Tl3TeCl (C2/m) by r2SCAN+rVV10 (remark: without LO-TO splitting) → top zone-centre optical mode 136 cm⁻¹
LaNiAl4Ge2 (R-3m), biaxially strained by +2% in the (0001) plane by DFT-PBEsol (remark: without LO-TO splitting) → top zone-centre optical mode 329 cm⁻¹
PtNi5 (P-6m2), biaxially strained by +0.75% in the (0001) plane by DFT-r2SCAN (remark: doubtful: the run may have ended in a false, metastable or unconverged electronic or spin state; without LO-TO splitting) → top zone-centre optical mode 265 cm⁻¹
D022 HfAl3 (I4/mmm) by optB88-vdW (remark: without LO-TO splitting) → top zone-centre optical mode 313 cm⁻¹
MgZn2S3 (P3m1), biaxially strained by -0.5% in the (0001) plane by DFT-PBEsol (remark: without LO-TO splitting) → top zone-centre optical mode 383 cm⁻¹
BI3 (P63/m), at 2 GPa by PET-OMat-S+D3(BJ) (machine-learned potential) (remark: without LO-TO splitting) → top zone-centre optical mode 689 cm⁻¹
IrPSe (P213) by DFT-r2SCAN (remark: without LO-TO splitting) → top zone-centre optical mode 421 cm⁻¹
Sr2H4SeS3 (Cm), ε_[001] = -3%, uniaxial by HSE06+D3(BJ) (remark: without LO-TO splitting) → top zone-centre optical mode 2716 cm⁻¹
HfPt2Se5Te (P3m1) by r2SCAN+D3(BJ) (remark: without LO-TO splitting) → top zone-centre optical mode 231 cm⁻¹
Mg4LaY (F-43m), biaxially strained by -1.5% in the (110) plane by DFT-r2SCAN (remark: without LO-TO splitting) → top zone-centre optical mode 328 cm⁻¹
Sr2CuInO3Se (P4/nmm), with the lattice vectors of Sr2CuInO3S by DFT-HSE06 (remark: without LO-TO splitting) → top zone-centre optical mode 657 cm⁻¹
MgSrF2 (R-3m) by DFT (LDA) (remark: without LO-TO splitting) → top zone-centre optical mode 324 cm⁻¹
NbRu2Ni (P4/mmm) by DFT-PBEsol (remark: without LO-TO splitting) → top zone-centre optical mode 234 cm⁻¹
Pb4CdS5 (R-3m) by DFT-r2SCAN (remark: without LO-TO splitting) → top zone-centre optical mode 245 cm⁻¹
B8 MgTe, +3% shear deformation between [1-100] and [11-20] by DFT (LDA) (remark: without LO-TO splitting) → top zone-centre optical mode 310 cm⁻¹
Ga4AlAs3Sb2 (R3m) by PET-OMAD-S+D3(BJ) (machine-learned potential) (remark: without LO-TO splitting) → top zone-centre optical mode 366 cm⁻¹